Calculated properties

Crystal; Case; Functional; Remark; Result
NiSi growth by thermal atomic layer deposition on (111)-oriented, Ni/Si-terminated NiSi with alternating exposures to Ni(N,N'-dimethylacetamidinato)2 (first) and SiH₃N(CH₃)₂ (second); doses: 10 Pa for 2 s then 100 Pa for 10 s, with 5 s purges, Me-amd: N,N'-dimethylacetamidinate; a mean-field microkinetic model on rev-vdW-DF2 (worse than guessing on published processes); "this model missed its lab check; growth from the precursor alone may be false; the precursor already loosens a ligand as it lands; the model has no sink for the precursor's carbon, so any that stays limits growth; saturation is unsure, as dense layers rebuild the surface; by-products leave only because the model's crowding weakens their binding; unlimited, CVD-like growth from an endless supply of gas, off the film's composition, with solid C favoured; not yet steady"; "net Ni growth per cycle at 300 °C 12 atoms/nm²; net Si growth per cycle at 300 °C 24 atoms/nm²"
Ni(111) surface under thermal ALD of Ni with NiCl₂, NH₃ and H₂ supplied in turn; doses: 10 Pa for 2 s then 100 Pa for 10 s then 100 Pa for 10 s, with 5 s purges; a mean-field microkinetic model on rev-vdW-DF2 (worse than guessing on published processes); "this model missed its lab check; depends on steps whose barriers are unknown; growth may be false or begin too cold, as the functionals may put it too far downhill; no growth of Ni; growth may be false, as a reactant would probably just condense"; net Ni growth per cycle at 100 °C 0.020 atoms/nm²
thermal ALD of NiSi2 on Si-terminated NiSi2(111) from Ni(EtCp)2, then Si2Cl6, then H2; doses: 10 Pa for 2 s then 100 Pa for 10 s then 100 Pa for 10 s, with 5 s purges; a mean-field microkinetic model on r2SCAN+rVV10//rev-vdW-DF2 (worse than guessing on published processes); "this model missed its lab check; growth from the precursor alone may be false; the model has no sink for the precursor's carbon, so any that stays limits growth; saturation is unsure, as dense layers rebuild the surface; no growth of NiSi2; that may be false, as this functional puts deposition too far uphill; not yet steady"; "net Ni growth per cycle at 200 °C 0.018 atoms/nm²; net Si growth per cycle at 200 °C 0.00 atoms/nm²"